Simulation summary

Task: estimate the HSE result for the (100) surface of FePt2Ni (space group I-4m2) (7.4 Å film).
Answer: magnetic moment 1.30 μB per atom

Q: What does HSE12s give for ordered MnP0.25Sb0.5As0.25 (space group No. 6)?
A: The magnetic moment is 1.78 μB per atom.

Q: What does GGA-PBEsol give for a thin (10-10)-oriented layer of ordered TaW4.5Mo0.5 (slab thickness ca. 8 Å, Miller indices {211} in the underlying cubic lattice, Co substitution at the outermost W positions)?
A: The magnetic moment is 0.18 μB per atom.

Q: What does HSE give for Ta2MoO6 (space group No. 12)?
A: The magnetic moment is 0.44 μB per atom.